DFT results

We ran DFT-r2SCAN on Sc8PTe4Se3 (space group R-3m) and found that its nearest neighbours (Sc–P) is 2.57 Å, its nearest neighbours (Sc–Se) is 2.70 Å and its nearest neighbours (Sc–Te) is 2.96 Å.

When Cs2PbBr3F (space group Immm) is calculated with r2SCAN+rVV10, the nearest neighbours (Pb–F) is 2.37 Å, the nearest neighbours (Pb–Br) is 2.95 Å and the nearest neighbours (Cs–Br) is 3.56 Å.

We ran r2SCAN+rVV10 on H2O (space group C2221) and found that its nearest neighbours (H–O) is 0.99 Å.

We ran r2SCAN+rVV10 on NaTlOsCl6 (space group C2, #5) and found that its nearest neighbours (Os–Cl) is 2.33 Å, its nearest neighbours (Na–Cl) is 2.73 Å and its nearest neighbours (Tl–Cl) is 3.10 Å.

When Ti2CrCo (space group P4/mmm) is calculated with DFT-r2SCAN, the nearest neighbours (Ti–Co) is 2.61 Å and the nearest neighbours (Ti–Cr) is 2.61 Å.

When Ta2Mn3Ni (space group R-3m, #166) is calculated with DFT-r2SCAN, the nearest neighbours (Mn–Ni) is 2.44 Å and the nearest neighbours (Ta–Mn) is 2.87 Å.

We ran DFT-r2SCAN on Ni5Zn4In (space group P4/mmm) and found that its nearest neighbours (Ni–Zn) is 2.47 Å and its nearest neighbours (Ni–In) is 2.71 Å.

We ran DFT-r2SCAN on AgAu6Al (space group P4/mmm) and found that its nearest neighbours (Au–Al) is 2.83 Å, its nearest neighbours (Au–Au) is 2.84 Å and its nearest neighbours (Ag–Au) is 2.92 Å.

When YScPt4Si2 (space group Amm2, #38) is calculated with DFT-r2SCAN, the nearest neighbours (Pt–Si) is 2.42 Å, the nearest neighbours (Sc–Si) is 2.81 Å and the nearest neighbours (Y–Si) is 2.82 Å.

We ran DFT-r2SCAN on Ca2NbIr4Ge3 (space group P-4m2, #115) and found that its nearest neighbours (Ir–Ge) is 2.47 Å, its nearest neighbours (Nb–Ir) is 2.55 Å and its nearest neighbours (Ca–Ge) is 3.16 Å.

When Fe2Ni (space group P-3m1, #164) is calculated with DFT-r2SCAN, the nearest neighbours (Fe–Fe) is 2.46 Å and the nearest neighbours (Ni–Ni) is 2.46 Å.

We ran DFT-r2SCAN on CaYIn2 (space group Fm-3m, #225) and found that its nearest neighbours (Ca–In) is 3.28 Å and its nearest neighbours (Y–In) is 3.28 Å.

We ran r2SCAN+U on V4O5F7 (space group P1, #1) and found that its nearest neighbours (V–O) is 1.61 Å and its nearest neighbours (V–F) is 1.86 Å.

We ran DFT-r2SCAN on Au2GaGe (space group R3m) and found that its nearest neighbours (Au–Ga) is 2.65 Å and its nearest neighbours (Au–Ge) is 2.68 Å.

We ran r2SCAN+U on KNa2TiF6 (space group P1, #1) and found that its nearest neighbours (Ti–F) is 1.95 Å, its nearest neighbours (Na–F) is 2.19 Å and its nearest neighbours (K–F) is 2.50 Å.

We ran DFT-r2SCAN on VPd5Cu4 (space group Pmma, #51) and found that its nearest neighbours (Pd–Cu) is 2.56 Å and its nearest neighbours (V–Pd) is 2.63 Å.

When FeCoPt3 (space group P2_1/m, #11) is calculated with DFT-r2SCAN, the nearest neighbours (Co–Pt) is 2.59 Å and the nearest neighbours (Fe–Pt) is 2.66 Å.

When MnTi2O5 (space group C2/c) is calculated with r2SCAN+U, the nearest neighbours (Ti–O) is 1.82 Å and the nearest neighbours (Mn–O) is 2.14 Å.

We ran DFT-r2SCAN on ScPd6Zn3 (space group P2_1/m, #11) and found that its nearest neighbours (Pd–Zn) is 2.55 Å and its nearest neighbours (Sc–Pd) is 2.68 Å.

We ran r2SCAN+rVV10 on Cs2Sn3Sb2S10 (space group P2_1/c, #14) and found that its nearest neighbours (Sn–S) is 2.39 Å, its nearest neighbours (Sb–S) is 2.44 Å and its nearest neighbours (Cs–S) is 3.40 Å.

We ran r2SCAN+rVV10 on TlZnGaBr4 (space group P21/m) and found that its nearest neighbours (Zn–Br) is 2.40 Å, its nearest neighbours (Ga–Br) is 3.01 Å and its nearest neighbours (Tl–Br) is 3.28 Å.

When RhAg2Zn3 (space group Cmmm, #65) is calculated with DFT-r2SCAN, the nearest neighbours (Rh–Zn) is 2.59 Å and the nearest neighbours (Ag–Zn) is 2.65 Å.

We ran DFT-r2SCAN on MgTi4GaC2 (space group P-6m2, #187) and found that its nearest neighbours (Ti–C) is 2.10 Å, its nearest neighbours (Ti–Ga) is 2.83 Å and its nearest neighbours (Mg–Mg) is 3.08 Å.

We ran r2SCAN+U+rVV10 on CdMnIn2Cl6 (space group R-3) and found that its nearest neighbours (Mn–Cl) is 2.51 Å, its nearest neighbours (Cd–Cl) is 2.61 Å and its nearest neighbours (In–Cl) is 3.17 Å.